According to harmonic transition-state theory on rev-vdW-DF2, the elementary step SiClCH₃* + * → CH₃* + SiCl* on Si-terminated Mo₅Si₃(110) (remark: this method missed its lab check on barriers) has a decadic logarithm of the forward rate coefficient in s⁻¹ at 200 °C of -3.5, a decadic logarithm of the forward rate coefficient in s⁻¹ at 300 °C of -0.7, a decadic logarithm of the forward rate coefficient in s⁻¹ at 400 °C of 1.3 and a 300 °C reverse rate constant per site at unit coverages, log10(k/s⁻¹) of 2.3. At the HISS level, Zr on Y's site in cubic Y2O3 (Ia-3) (on the Y site with 6 O neighbours at a mean 2.28 Å, net spin 1 μB at charge 0 and 0 μB at charge -1, in a metastable form at charge -1) shows a generalized coordinate change ΔQ, charge states 0/-1 of 3.99 amu^½ Å and a ΔR<sub>max</sub> between charge states 0 and -1 of 0.26 Å. According to r2SCAN on HSE06 geometries, Fe<sub>Ti</sub> in rutile TiO<sub>2</sub> (charge -1, spin 5/2, about D2h symmetry, nucleus: O with 2 Ti at 1.90 to 1.92 Å and 1 Fe at 2.00 Å, 2.0 Å from the atom with the most spin, mean of 4 alike) (remark: in a test radical the isotropic part was over 25% off the all-electron value) has an isotropic ¹⁷O HFCC of -12.2 MHz and an anisotropic ¹⁷O hyperfine coupling constant b (A∥ = a + 2b) of -2.17 MHz. At the HSE06 ΔSCF on r2SCAN geometries level, a Ga atom (with a share of the trapped electrons; neighbours O at 1.92, 1.94 and 2.01 Å; nearest metal Zn at 2.49 Å; 1.58 Å from the defect) at an O vacancy (charge 0; the missing O was bonded to 2 In, 1 Ga and 1 Zn; nearest metals Zn at 1.5 Å, Ga at 1.6 Å, In at 2.7 Å, In at 2.7 Å and Zn at 3.2 Å) in amorphous phase of In-Ga-Zn-O with 2:1:2 cation stoichiometry (remark: not checked against measurements; a learned potential made the glass) shows a Ga 2p core-level shift (CLS) from the mean Ga binding energy in the pristine film of -0.30 eV. According to PBEsol ΔSCF on r2SCAN+rVV10 geometries, a Cl atom (in Cl4W; bonded to W) of the adsorbed product of the step WCl5 → WCl4* + Cl* on bare Co(0001) (coverage 1.19 per nm²) (remark: not checked against measurements; the program warned about the relaxation's electronic state; the product may have lower forms) has a ΔBE(Cl 2p3/2) vs. Cl bonded to H in HCl(g) (adsorbate-free surface work function Φ added) of -3.99 eV. According to LAK on r2SCAN geometries, an O atom (bonded to 2 In and 1 Ga at 1.82 to 2.15 Å) in amorphous In-Ga oxide (In:Ga = 3:1) (defect-free, quenched sample 6) (remark: such values missed their lab check; a learned potential made the glass) has a ¹⁷O quadrupole coupling constant (C_Q) of 5.08 MHz. According to r2SCAN meta-GGA, vacancy-mediated In diffusion in TaB<sub>2</sub> (P6/mmm) (on Ta's site, paired with a vacancy of Ta) (remark: not checked against measurements; the ideal crystal is unstable in this method) has an impurity–vacancy binding energy (positive if attractive) of 0.19 eV. According to PBEsol on rescaled r2SCAN geometries, an added carbon atom in amorphous TaN (mean over cells, without zero-point energy) (remark: not checked against measurements; the glass itself settled at a site, which makes this unsure; a most stable site has a host atom moved to another place, and a lower one may have been missed; a learned potential made the glass) has a solution energy per atom at the lowest-energy site, referenced to diamond of -0.87 eV. At the HISS level, near-interface O vacancy in GeO<sub>2</sub>/Ge(110) (0.3 Å into the amorphous GeO2 from interface 1, at a site bonded to 2 Ge) (remark: one site in one model; one charge is only metastable; the carrier is trapped on other atoms nearby; the same calculation in HSE06 missed its lab check) shows a (0/-1) charge transition level above the Ge VBM of 3.03 eV. At the harmonic transition-state theory on r2SCAN+rVV10//rev-vdW-DF2 level, the reaction Si3H8* → SiH3SiHSiH3* + H* on Si-terminated IrSi(011) (axes b < a < c) precovered with 8.9 Cl per nm² (1.57 nm² cell) (remark: the same calculation in rev-vdW-DF2 missed its lab check on clean surfaces' barriers; the layer rearranges into a higher form than its reference, and a lower one may exist) shows a 300 °C reverse rate constant per site at unit coverages, log10(k/s⁻¹) of -2.9. According to r2SCAN+rVV10, initially bare HfN(100), after adsorbing 1.2 F per nm² (0.81 nm² cell) (remark: from a provisional projection) has an initial-state average ICOHP of the back bonds to N left unbroken, for surface Hf that gains 1 added F neighbours of -4.08 eV and a mean ICOHP per intact Hf–N back bond in the modified surface, surface Hf carrying 1 added F of -3.66 eV. At the optB86b-vdW level, a bilayer of GaSe-type Ga2SSe (Se-Ga-Ga-S from the bottom) on GaS in AbbA CaaC stacking (sites lettered from the bottom, anions in capitals, strained to a common lattice) (remark: not checked against measurements; sensitive to the choice of valence shells) shows an energy difference ΔE from the AbbA BccB stacking order of -3.05 meV per unit cell and a d<sub>int</sub> (distance between the layers' facing atomic planes) of 3.182 Å.